DFT results

When an O atom (bonded to 3 Al of the surface) of reacted NO (split into N (on Al) and O (on Al)) on bare Al(111) surface (coverage 0.91 per nm²) is calculated with r²SCAN+rVV10 (remark: other products may be lower), the shortest O–Al bond length to the surface is 1.82 Å, the distance from O to the farthest surface Al atom bonded to it is 1.83 Å and the height z (z = 0 at the top heavy atom of the adsorbate-free surface) is 0.8 Å.